Simulation summary

When VAl₂O₄ [Imma, orthorhombic] is calculated with HSE06, the volume is 9.5 Å³ per atom.